Computed values

Ir (space group Fm-3m), randomly distributed Mg_Ir substitutional defects, 12.0 per 100 lattice sites / GGA-PBEsol / typical Mg–Mg NN distance 2.78 Å / typical interatomic distance from magnesium to the closest iridium atom 2.69 Å / typical Ir–Ir NN distance 2.68 Å